When FeNbNi [Imma] is calculated with r2SCAN, the logarithmic volume derivative of the magnetic moment is 1.56 and the B is 190 GPa.
When AuCrPt6 [P4/mmm] is calculated with r2SCAN, the logarithmic volume derivative of the magnetic moment is 0.95 and the B is 236 GPa.
We ran r2SCAN on IrPt4Rh5 [P4/mmm] and found that its logarithmic volume derivative of the magnetic moment is 8.48 and its B is 273 GPa.
When PtRuO4 [Cmmm] is calculated with r2SCAN, the logarithmic volume derivative of the magnetic moment is 0.71 and the B is 260 GPa.
We ran r2SCAN on SrGa3(BO3)4 [R32] and found that its logarithmic volume derivative of the magnetic moment is 0.17 and its B is 159 GPa.
We ran r²SCAN+U on CrCuNiO4 [Imma] and found that its logarithmic volume derivative of the magnetic moment is 0.45 and its B is 188 GPa.
We ran r²SCAN+U on CaFe2O10P2 [Fddd] and found that its logarithmic volume derivative of the magnetic moment is 0.26 and its B is 122 GPa.
When AgCMnY2 [P4/mmm] is calculated with r2SCAN, the logarithmic volume derivative of the magnetic moment is 0.73 and the B is 92.1 GPa.